Simulation summary

According to r2SCAN+rVV10, C2H10Cl2N2Pt (#128) has an electric field gradient V_zz at Cl of 18.9 ×10²¹ V/m², a η_Q(Cl) of 0.26, a magnitude of the Cl quadrupole coupling constant of 37.4 MHz and a frequency of the uppermost Cl NQR line of 18.9 MHz.
At the r²SCAN level, CaGaAlS4 (Cmcm) shows a hole effective mass along [100] of 0.57 m₀, a hole effective mass along the c axis of 3.0 m₀ and a m_h* along b of 18 m₀.
According to r²SCAN, ScRhGa5 (#123) (remark: metallic, and in good metals electrons carry most of the heat) has an electronic heat conductivity λ_e at 300 K by the Wiedemann–Franz–Lorenz law of 44 W m-1 K-1, a Pugh ratio (K/G) of 2.13, a speed of longitudinal sound waves of 4.91 km s⁻¹, a sound velocity v_T (shear mode) of 2.64 km s⁻¹, an average sound velocity of 2.94 km s⁻¹, a Θ_D of 342 K and a minimum lattice thermal conductivity κ_min of 0.86 W m-1 K-1.
According to r²SCAN, Hf3Fe8Sn (R3m) has an ω_p of 2.28 eV, a square root of the mean-square Fermi velocity of 2.90 ×10⁵ m/s, a bulk resistivity × electron mean free path of 29.8 ×10⁻¹⁶ Ω m², a lowest plasma frequency ω_p of 2.27 eV, an ω_p,max of 2.30 eV and a ρλ product along the best axis of 28.9 ×10⁻¹⁶ Ω m².
At the r²SCAN level, Y3Ag3Ga8 (#71) shows an average Bader charge of Y of 1.62 e, an average Bader charge of Ag of -0.45 e and an average Bader charge of Ga of -0.44 e.
At the r2SCAN+rVV10 level, SrMnGe2S6 (#15) shows an average Bader charge of Sr of 1.56 e, an average Bader charge of Mn of 1.23 e, an average Bader charge of Ge of 1.44 e and an average Bader charge of S of -0.95 e.
According to r²SCAN, LaNi5B2 (#71) has a ρλ along the worst axis of 17.3 ×10⁻¹⁶ Ω m².
According to HSE, C6H4Ag2N4 (#14) has a calculated bandgap of 3.4 eV.
At the r²SCAN level, ScHfZrAl (#47) shows an elastic constant C44 of 56.6 GPa, an elastic constant C55 of 72.9 GPa and an elastic constant C66 of 64.2 GPa.
According to r²SCAN, NiAs-type TiS has an occupation n_3d per Ti atom of 3.1, a centroid of the occupied Ti 3d PDOS (E_F = 0) of -2.57 eV, an occupation n_3p per S atom of 4.6 and a centroid of the occupied S 3p PDOS (E_F = 0) of -5.50 eV.
According to r²SCAN, Sc6CoZn5 (Cmmm) has a ρλ along the worst axis of 28.2 ×10⁻¹⁶ Ω m².
According to r²SCAN, TaMn3 (#156) has a normalized volume derivative of the magnetic moment, (V/M)(dM/dV) of 1.87 and a K of 104 GPa.